With DFT-r2SCAN, we obtain for Al₇Pt₃MoW (space group P312, #149) a DOS near EF (about ±0.4 eV) of 0.395 states/eV per atom.

With LDA (VWN), we obtain for PdPtNiFe₉ (space group Pm, #6) a DOS near EF (about ±0.4 eV) of 1.127 states/eV per atom, a spin polarization around the Fermi energy of -38.05 % and a max. atomic spin moment ms of 2.664 Bohr magnetons.

Calculations on Co₈Mo₃Ti (space group P-4m2, #115) with DFT-PBEsol yield a DOS near EF (about ±0.4 eV) of 1.592 states/eV per atom, a spin polarization around the Fermi energy of -10.92 % and a max. atomic spin moment ms of 0.490 Bohr magnetons.

With vdW-DF-C09, we obtain for V₂MnCuTe₇ (space group C2, #5) a DOS near EF (about ±0.4 eV) of 0.635 states/eV per atom, a spin polarization around the Fermi energy of 4.76 % and a max. atomic spin moment ms of 3.305 Bohr magnetons.

With DFT-r2SCAN, we obtain for ordered Sb₂Se₀.₇₅Te₀.₂₅ (space group P3m1, #156) (biaxially strained by -2.4% in the (0001) plane) (remark: doubtful) a DOS near EF (about ±0.4 eV) of 0.389 states/eV per atom.

With r2SCAN+SOC, we obtain for NiIr₁₁ (space group P-6m2, #187) (+1.2% uniaxial deformation along [1-100]) a DOS near EF (about ±0.4 eV) of 1.256 states/eV per atom.

With PBEsol+D3, we obtain for ordered SnSSe₀.₅Te₀.₅ (space group P3m1, #156) (P3m1 ordering, 40% unlike pairs) a DOS near EF (about ±0.4 eV) of 0.250 states/eV per atom.

Calculations on InAg₉AuGe (space group Pm, #6) (constrained to the AuAg₉InSn lattice) with DFT-r2SCAN yield a DOS near EF (about ±0.4 eV) of 0.283 states/eV per atom.

Calculations on PbGe2 (space group P3m1) with PBE+SOC yield a DOS near EF (about ±0.4 eV) of 0.298 states/eV per atom.

Calculations on ordered Ta₀.₅Nb₀.₅N (space group Cm, #8) (+2.4% uniaxial deformation along [001]) with revPBE yield a DOS near EF (about ±0.4 eV) of 0.129 states/eV per atom.

Calculations on MnFeNi2 (space group Pmmm) (+1% biaxial strain in the (001) plane) with DFT-PBEsol yield a DOS near EF (about ±0.4 eV) of 0.959 states/eV per atom, a max. atomic spin moment ms of 2.802 Bohr magnetons, a strain energy Es of 2.672 meV atom⁻¹ and an average in-plane stress (tensile positive) of 4.193 GPa.

With DFT-PBEsol, we obtain for V2Al5 (space group P4/mbm) (+1% uniaxial strain along [100]) a DOS near EF (about ±0.4 eV) of 0.607 states/eV per atom, a strain energy Es of 1.074 meV atom⁻¹ and a uniaxial tensile stress (negative in compression) of 2.139 GPa.

Calculations on InB5P6 (space group Amm2) with DFT (LDA) yield a DOS near EF (about ±0.4 eV) of 0.100 states/eV per atom.

Calculations on Pb₂Y (space group Cmce, #64) with r2SCAN+rVV10 yield a DOS near EF (about ±0.4 eV) of 0.620 states/eV per atom.

Calculations on Ga₈TaTi₄Sc (space group C2/m, #12) (-3% strain along the [001] axis, no transverse cell relaxation) with WC yield a DOS near EF (about ±0.4 eV) of 0.659 states/eV per atom.

Calculations on NbTaCN (space group P-6, #174) with DFT-r2SCAN yield a DOS near EF (about ±0.4 eV) of 0.335 states/eV per atom.

Calculations on CrTaN₂ (space group P-6, #174) with DFT-PBE yield a DOS near EF (about ±0.4 eV) of 0.452 states/eV per atom, a spin polarization around the Fermi energy of 65.41 % and a max. atomic spin moment ms of 1.706 Bohr magnetons.

Calculations on tetragonal pentatantalum trisilicide with DFT-r2SCAN yield a DOS near EF (about ±0.4 eV) of 0.351 states/eV per atom.

Calculations on Si2CGe (space group P3m1) (-0.5% biaxial strain in the (0001) plane) with DFT (LDA) yield a DOS near EF (about ±0.4 eV) of 0.201 states/eV per atom.

Calculations on ReMoO6 (space group Imma) (at 4.5 GPa) with r2SCAN+rVV10 yield a DOS near EF (about ±0.4 eV) of 0.179 states/eV per atom.

Calculations on Ru₂PS₂Br (space group P2₁, #4) with r2SCAN+SOC (remark: doubtful: the average over energy may be far from the value at the Fermi level itself, and can even change the other way) yield a DOS near EF (about ±0.4 eV) of 0.167 states/eV per atom.

Calculations on V₂TiWO₈ (space group Pm, #6) (+1.8% [010]/[001] shear strain) with RPBE yield a DOS near EF (about ±0.4 eV) of 0.370 states/eV per atom, a spin polarization around the Fermi energy of 75.05 % and a max. atomic spin moment ms of 1.552 Bohr magnetons.

Calculations on C36 Co₂Ti (space group P6₃/mmc, #194) (+1% uniaxial deformation along [0001]) with DFT-PBEsol yield a DOS near EF (about ±0.4 eV) of 1.390 states/eV per atom, a spin polarization around the Fermi energy of -10.20 %, a max. atomic spin moment ms of 0.399 Bohr magnetons, a strain energy Es of 1.229 meV atom⁻¹ and a uniaxial tensile stress (negative in compression) of 3.209 GPa.

Calculations on SnInAg₉Au (space group P4mm, #99) with PBE+D3(BJ)+SOC yield a DOS near EF (about ±0.4 eV) of 0.296 states/eV per atom.

Calculations on Nb₃Ti₂HfC₅N (space group Cm, #8) with DFT-PBE yield a DOS near EF (about ±0.4 eV) of 0.294 states/eV per atom.

With WC, we obtain for beta-scandium a DOS near EF (about ±0.4 eV) of 2.225 states/eV per atom.

Calculations on Ta2NbV3N6 (space group P-6) with DFT-PBE (remark: doubtful: the average over energy may be far from the value at the Fermi level itself, and can even change the other way) yield a DOS near EF (about ±0.4 eV) of 0.243 states/eV per atom.

Calculations on PbSiGe₂ (space group P-4m2, #115) with rVV10 yield a DOS near EF (about ±0.4 eV) of 0.149 states/eV per atom.

Calculations on InTaScC (space group P3m1, #156) (P3m1 ordering, 17% unlike pairs) with RPBE yield a DOS near EF (about ±0.4 eV) of 0.363 states/eV per atom.

Calculations on FeLi₂O₃ (space group C2/m, #12) with LDA+U yield a DOS near EF (about ±0.4 eV) of 0.287 states/eV per atom, a spin polarization around the Fermi energy of 100 % and a max. atomic spin moment ms of 3.638 Bohr magnetons.

Calculations on ordered TiMo₀.₅W₀.₅Si₄ (space group C222, #21) with DFT-PBE yield a DOS near EF (about ±0.4 eV) of 0.360 states/eV per atom.

With MS2, we obtain for MoTe₂ (molybdenum ditelluride) (space group P2₁/m, #11) a DOS near EF (about ±0.4 eV) of 0.345 states/eV per atom.